[r2SCAN+rVV10] polar Pca2₁ HfO2 with cation-site fractions of 6.25% La and 6.25% Ta, -2% biaxial strain relative to the polar phase's (001) plane, lowest-energy orientation for this phase, one Hf28La2Ta2O64 SQS cell: mean Bader net atomic charge on lanthanum = 2.14 e, mean Bader net atomic charge on hafnium = 2.73 e, mean Bader net atomic charge on tantalum = 3.03 e, mean Bader net atomic charge on oxygen = -1.35 e
[r2SCAN+rVV10] antipolar orthorhombic (Pbca) HfO2 with La on 6.25% of the cation sites and Nb on 6.25% of the cation sites, clamped to the polar phase's (001) plane at -2% biaxial strain, in its own lowest orientation, one quasi-random Hf28La2Nb2O64 cell: mean Bader net atomic charge on lanthanum = 2.15 e, mean Bader net atomic charge on hafnium = 2.73 e, mean Bader net atomic charge on niobium = 2.88 e, mean Bader net atomic charge on oxygen = -1.35 e
[r2SCAN+rVV10] ZrO2:(La,Cl) in the polar Pca2₁ phase, 3.12% cation-site La and 1.56% anion-site Cl, fully relaxed, single Zr31LaO63Cl SQS: mean Bader net atomic charge on lanthanum = 2.15 e